First-principles data

Ba$_2$ZrHfO$_6$ (barium zirconium hafnium oxide) (P4/mmm) by DFT (LDA) -> ΔE$_f$ -3.7 eV atom⁻¹